## orthorhombic Y2Pt2Ni (space group Immm)
BEEF-vdW results
theoretical band gap: 0.00 eV

## tetragonal ZrTa (space group P4/nmm)
HSE03 results
theoretical band gap: 0.00 eV

## tetragonal YRuPO (space group P4/nmm)
PBEsol+DMFT results
theoretical band gap: 0.00 eV

## trigonal Mg3Hg5S5Te3 (space group P3m1)
M06-2X results
theoretical band gap: 2.00 eV

## tetragonal In2AlGaS4 (space group I-42m)
DFT-HSE06 results
theoretical band gap: 0.47 eV

## orthorhombic Ge2N2O (space group Cmc21), ε_[010] = +2%, uniaxial
DFT-HSE06 results
theoretical band gap: 4.41 eV

## Zr2WS6 (space group C2/m)
DFT-HSE06 results
theoretical band gap: 0.00 eV

## tetragonal YbCu2Si2 (space group I4/mmm)
DFT-HSE06 results
theoretical band gap: 0.00 eV
lab value: band gap = 0 eV (ThCr2Si2 type, a metal, no gap)

## rhombohedral BaVF6 (space group R-3m)
DFT-HSE06 results
theoretical band gap: 3.24 eV

## tetragonal KNa2SbO4 (space group I-42m)
DFT-HSE06 results
theoretical band gap: 4.46 eV

## monoclinic Ca4Cu3AuGa2 (space group Cm), under biaxial strain of +2% in the (001) plane
r2SCAN+SOC results
theoretical band gap: 0.00 eV

## orthorhombic NbVN2 (space group Imm2), ε_[001] = +1.2%, uniaxial
vdW-DF-cx results
theoretical band gap: 0.00 eV

## rhombohedral LiICl2 (space group R-3m)
rSCAN results
theoretical band gap: 2.33 eV

## trigonal Zr3S5Te (space group P3m1), ε_[11-20] = +3%, uniaxial
MN12-SX results
theoretical band gap: 0.00 eV

## L12 FePt3, under biaxial strain of +0.8% in the (001) plane
DFT-HSE06 results
remark: not the ground state
theoretical band gap: 0.00 eV

## monoclinic PbGeSi4 (space group Cm)
DFT-HSE06 results
theoretical band gap: 0.48 eV